compound	case	theory	remark	Hf 4f7/2 core ionization energy (relative to the vacuum level of the surface with no adsorbate, calibrated using one experimental peak) [eV]
Ge(100)-(2×1) slab with one OH at the same end of every dimer in a row and one H at the opposite end	Hf atom (in C8H25HfN4; bonded to 4 N, and to 2 O of the surface) of reacted Hf(NMe2)4 (turned into C8H26HfN4O (with H2O from the slab, on Ge and O)), coverage 0.78 per nm²	r2SCAN ΔSCF on r2SCAN+rVV10 geometries	its lab check passed, but had no case like this; its calibration, in a metal, may not carry over; other products may be lower; less sure for a transition metal in a compound	19.97
a-HfO2 (6.7 F/nm²)	surface Hf atom (bonded to 6 O, and to F of the adsorbate; 3.7 Å below the adsorbate-free surface's top heavy atom) beside intact adsorbed MoF6, coverage 0.84 per nm²	PBEsol ΔSCF on r2SCAN+rVV10 geometries	its lab check passed, but had no case like this; one small patch, and a learned potential made the glass; the surface is metastable, as it has a lower form; its calibration, in a metal, may not carry over; a bond of the surface opens; less sure for a transition metal in a compound	21.82
clean 4H-SiC (11-20)	Hf atom (bonded to 4 N, and to C of the surface) of intact adsorbed Hf(NMe2)4, coverage 0.93 per nm²	PBEsol ΔSCF on r2SCAN+rVV10 geometries	its lab check passed, but had no case like this; partly dissociated, with a bond stretched by over 18%; its calibration, in a metal, may not carry over; less sure, as electrons probably drifted into a level that the hole pulls down; less sure for a transition metal in a compound	21.95
amorphous Si2N2O terminated with 1.7 NH2, 3.4 OH and 3.4 NH per nm²	Hf atom (bonded to 4 Br, and to 2 N of the surface) of intact adsorbed HfBr4, coverage 0.85 per nm²	HSE06 ΔSCF on r2SCAN+rVV10 geometries	its lab check passed, but had no case like this; one small patch, and a learned potential made the glass; the surface is metastable, as it has a lower form; its calibration, in a metal, may not carry over; less sure for a transition metal in a compound	22.13
(10-10) surface of β-Si3N4 with NH2 and NH coverages of 4.5 and 4.5 nm⁻²	Hf atom (bonded to 4 N, and to 2 N of the surface) of intact adsorbed Hf(NMe2)4, coverage 0.76 per nm²	r2SCAN ΔSCF on r2SCAN+rVV10 geometries	its lab check passed, but had no case like this; its calibration, in a metal, may not carry over; less sure for a transition metal in a compound	18.66
hydroxylated α-quartz SiO2(10-10) with 7.6 vicinal silanol groups per nm²	Hf atom (bonded to 4 Cl, and to O of the surface) of intact adsorbed HfCl4, coverage 0.76 per nm²	HSE06 ΔSCF on r2SCAN+rVV10 geometries	its lab check passed, but had no case like this; its calibration, in a metal, may not carry over; less sure for a transition metal in a compound	23.31
clean (110) surface of InP	Hf atom (bonded to 3 N and 5 C) of intact adsorbed HfCp(NMe2)3, coverage 0.68 per nm²	PBEsol ΔSCF on r2SCAN+rVV10 geometries	its lab check passed, but had no case like this; its calibration, in a metal, may not carry over; less sure for a transition metal in a compound	20.82
bare β-Ga2O3(010)	Hf atom (in Cl3Hf; bonded to 3 Cl, and to 3 O of the surface) of reacted HfCl4 (split into Cl3Hf (on Ga and O) and Cl (on Ga)), coverage 0.73 per nm²	HSE06 ΔSCF on r2SCAN+rVV10 geometries	its lab check passed, but had no case like this; the surface is metastable, as it has a lower form; its calibration, in a metal, may not carry over; other products may be lower; less sure for a transition metal in a compound	22.25